DFT results

[RPBE//rev-vdW-DF2] cyclopentadienyl formation on W(110) via cyclo[CH(O)CHCHCHCH]* → C5H5* + O* (remark: not checked against measurements): reaction energy (each species adsorbed separately) = -1.52 eV
[optB88-vdW//r²SCAN+rVV10] F-terminated amorphous SiO₂ (4.1 F nm⁻²), reaction F* + aniline → NHPh* + HF, 1.45 nm² supercell (remark: not checked against measurements; one patch of a glass that a learned potential made; the slab has a lower form): reaction energy (from the separated reactants to the adsorbed products) = 0.29 eV, reaction energy (from the separated reactants to the separated products) = 0.66 eV, reaction energy (from the separated reactants to the separated products, with the surface annealed) = 0.45 eV, desorption energy of the gaseous product = 0.37 eV
[r²SCAN+rVV10//rev-vdW-DF2] reaction cyclo[C(CCH2)CCHCHCH]* → cyclo[CCCHCHCH]* + CH2C* on Ru/Si-terminated CsCl-type RuSi(110) (remark: not checked against measurements): reaction energy (each species adsorbed separately) = 1.02 eV
[rev-vdW-DF2//r²SCAN+rVV10] bare Ru(0001), reaction AlMe2(OiPr) → AlMe(OiPr)* + Me* (AlMe2(OiPr) = isopropoxodimethylaluminium) at a full inhibitor layer of bis(dimethylamino)dimethylsilane (bound by SiMe2(NMe2)2 → SiC6H17N2* + ½ H2; 1.9 per nm²), less one molecule per cell,, 1.57 nm² cell (remark: not checked against measurements): reaction energy (from the separated reactants to the adsorbed products) = -1.97 eV
[RPBE//r²SCAN+rVV10] F-terminated m-HfO₂(1̄11) (18.3 F nm⁻²), ligand transfer F* + BCl3 → Cl* + BFCl2, which hands Cl to a top Hf atom (originally bonded to 5 F and 3 O; already with 2 Cl in place of as many F; already 2.8 Å from its original site), 1.31 nm² surface cell (remark: not checked against measurements; other bonds change too; the starting surface has a lower form; the surface is metastable, as it has a lower form): reaction energy (from the separated reactants to the separated products) = 0.41 eV, reaction energy (from the separated reactants to the adsorbed products, before desorption) = 0.43 eV, desorption energy of the gaseous product = -0.02 eV
[HSE06-D3(BJ)//r²SCAN+rVV10] Cu2O(100) with 5.6 bridging OH per nm² (a model of copper's native oxide), reaction [C2H3O2]* + Ru(EtCp)2 → EtCp* + [C2H3O2]Ru(EtCp)* (Ru(EtCp)2 = bis(ethylcyclopentadienyl)ruthenium) at a full inhibitor layer of acetic acid (bound by AcOH + OH* → C2H3O2* + H2O; 5.6 per nm²), less one molecule per cell,, 1.43 nm² cell (remark: not checked against measurements): reaction energy (from the separated reactants to the adsorbed products) = 2.44 eV
[optB88-vdW//rev-vdW-DF2] reaction Co(CH3CH(CH3)NCHCNCH(CH3)CH3)(iPr-dad)* → Co(iPr-dad)* + CH3CH(CH3)NCHCNCH(CH3)CH3* on Co/Si-terminated CoSi(100), iPr-dad: 1,4-diisopropyl-1,4-diazabutadiene (remark: this method puts whole depositions too far uphill): reaction energy (each species adsorbed separately) = -0.53 eV
[optB88-vdW//rev-vdW-DF2] reaction star-C4* → CCC* + C* on Si-terminated MnP-type RhSi(011) (axes b < a < c), star-C4: three bare carbon atoms around a fourth (remark: not checked against measurements): reaction energy (each species adsorbed separately) = -0.40 eV
[r²SCAN+rVV10//rev-vdW-DF2] HI* dissociation into H* and I* on O-covered Mo(110) (10.7 O atoms nm⁻²), surface cell area 1.12 nm² (remark: not checked against measurements; the layer rearranges into a lower form than its reference; the layer has a lower arrangement that the search missed): reaction energy (each species adsorbed separately) = -1.92 eV
[RPBE//rev-vdW-DF2] the reaction Cu(Cp)* + O* → Cu* + cyclo[CH(O)CHCHCHCH]* on Cu(111) (remark: this method puts whole depositions too far uphill): reaction energy (each species adsorbed separately) = 1.36 eV
[r²SCAN+rVV10] amorphous phase of Al₂O₃, reaction Al-O + H2S → Al-SH + H-O of one molecule with one Al-O bond, avg. over 3 typical bond sites (remark: this method missed its lab check on reaction energies; a learned potential made the glass; the search is unsure in glasses with a metal; many such bonds gave no path; at some sites the attacked bond doesn't fully break; at some sites it includes a lasting rearrangement of the glass): reaction energy (from the free gas and the empty glass, negative if favourable) = 3.22 eV
[r²SCAN+rVV10] I-Si(100) surface (2×1, 1 I on each dimer atom), etch step (*Si)2(*SiI)SiI + I2(g) → (*Si)(*SiI)SiI2 + *SiI (I2 breaking the Si-Si back bond), 1.18 nm² surface cell (remark: not checked against measurements; a ligand bridges two atoms, which the equation doesn't show; includes the strain of a crowded layer): reaction energy (from the separated reactants to the product) = 2.63 eV
[r²SCAN+rVV10//rev-vdW-DF2] dissociation of adsorbed BC into adsorbed B and C on the (111) surface of rhodium (remark: not checked against measurements; the slab's lower magnetic state isn't used): reaction energy (each species adsorbed separately) = -0.42 eV
[rev-vdW-DF2] dissociation of adsorbed HF into adsorbed F and H on Co(0001) (remark: not checked against measurements): reaction energy (each species adsorbed separately) = -0.89 eV
[RPBE//rev-vdW-DF2] the reaction cyclo[CCHCHCHCHCH]* + O* → cyclo[CCCHCHCHCH]* + OH* on Ir(211) (remark: not checked against measurements): reaction energy (each species adsorbed separately) = 0.03 eV
[RPBE//rev-vdW-DF2] Al(CH₃CH(CH₂)CH₃)2* + TiCl₄* → Al(CH₃CH(CH₂)CH₃)2Cl* + TiCl₃* on the Al-terminated γ-TiAl(110) surface (remark: this method puts whole depositions too far uphill; may include the slab's own magnetism): reaction energy (each species adsorbed separately) = 0.24 eV
[optB88-vdW//rev-vdW-DF2] Si₂H₆(ads) → SiH₃SiH₂(ads) + H(ads) on hexagonal MoSi₂(101̄1) (Si termination) (remark: not checked against measurements; a bond is so stretched that an adsorbate may be little more than its pieces): reaction energy (each species adsorbed separately) = -0.91 eV
[rev-vdW-DF2] the reaction CH3CCHCCH3* → CH3CCHCCH2* + H* on Al/Sc-terminated Al3Sc(111) (remark: not checked against measurements): reaction energy (each species adsorbed separately) = 0.43 eV
[HSE06-D3(BJ)//r²SCAN+rVV10] hydroxylated (111) surface of bixbyite-type In₂O₃, bearing 3.4 bridging OH groups per square nanometre, reaction O-H* + O-InMe2* → (O)2InMe* + CH4 (later ligand exchange; following O-H* + InMe3 → O-InMe2* + CH4; the grafted In is bonded to one O and one OH of the surface), 1.78 nm² surface cell (remark: not checked against measurements): reaction energy (to the separated products) = 1.03 eV, reaction energy (to the separated products, at the best site found) = 0.87 eV, reaction energy (to the adsorbed products, before desorption) = 0.82 eV, desorption energy of the gaseous product = 0.22 eV
[RPBE//rev-vdW-DF2] the reaction Ti(CH3)2* → Ti(CH3)* + CH3* on Si-terminated TiSi(210) (axes b < c < a) (remark: this method puts whole depositions too far uphill): reaction energy (each species adsorbed separately) = 0.91 eV
[optB88-vdW//rev-vdW-DF2] reaction Hf(N(CH3)2)(NH2)* → Hf(N(CH3)2)(NH)* + H* on Hf/N-terminated HfN(100) (remark: this method puts whole depositions too far uphill; the program warned about an electronic state): reaction energy (each species adsorbed separately) = -0.40 eV
[optB88-vdW//r²SCAN+rVV10] a-Si₃N₄ with 4.3 F/nm² and 4.3 NH/nm², reaction N-H* + RuO4 → N-RuO3(OH)*, 1.16 nm² supercell (remark: not checked against measurements; a structure isn't fully relaxed; its edge-sharing tetrahedra may be unusually reactive; one patch of a glass that a learned potential made; the slab has a lower form): reaction energy (from the separated reactants to the adsorbed products) = 0.53 eV
[r²SCAN+rVV10] bare germanium (001) wafer surface, 2×1 reconstructed, reaction SiH2(g) → SiH2* (addition to dangling bonds; the Si atom bridges the two sites) at neighbouring atoms of two dimers in one row (bare Ge and bare Ge), 2.56 nm² surface cell (remark: not checked against measurements; a structure isn't fully relaxed): reaction energy (from the separated reactants to the product) = -3.06 eV
[rev-vdW-DF2] TaN(101̄1) surface reaction Ta(NH₃)I* → Ta(NH₃)* + I* (ε phase, N-terminated slab) (remark: this method puts whole depositions too far uphill): reaction energy (each species adsorbed separately) = 0.00 eV
[rev-vdW-DF2] the reaction Ti(N(CH3)2)2* → Ti(N(CH3)2)* + N(CH3)2* on Si/Ti-terminated C54-TiSi2(131) (axes a < b < c) (remark: this method puts whole depositions too far uphill): reaction energy (each species adsorbed separately) = 1.09 eV
[RPBE//rev-vdW-DF2] the reaction Ti(NH)Br4* → Ti(NH)Br3* + Br* on N/Ti-terminated TiN(100) (remark: this method puts whole depositions too far uphill): reaction energy (each species adsorbed separately) = -0.87 eV
[HSE06-D3(BJ)//r²SCAN+rVV10 with a ωB97M-V cluster correction] Si0.5Ge0.5(100)-(2×1), with one H on each dimer atom, etch step (*Si)2GeH2 + H(g) → (*Si)GeH3 + *Si• (H• breaking the Ge-Si back bond, from the Ge side; once the site has reacted with 1 H2), at a site where one Ge atom starts bonded to H at 1.53, H at 1.54, Si at 2.39, Si at 2.40 Å, 1.22 nm² cell (remark: not checked against measurements; one random arrangement of the alloy): reaction energy (from the separated reactants to the product) = -0.92 eV
[RPBE//rev-vdW-DF2] loss of one H atom from adsorbed SiH₂Br₂ to the surface, forming SiHBr₂* and H*, on Si-terminated WSi₂(112) in the tetragonal phase (remark: not checked against measurements): reaction energy (each species adsorbed separately) = -1.26 eV